First-principles data

r²SCAN+rVV10 run on clean TiN(100), reaction Ru(tmm)(CO)3 → RuC7H6O3* (in which its C bonds to the surface's N; Ru(tmm)(CO)3 = tricarbonyl(trimethylenemethane)ruthenium), simulation cell cross-section 1.16 nm² finished: dTS(C–N) of the bond formed in the reaction = 1.85 Å, lower limit of the transition-state imaginary frequency = 265 1/cm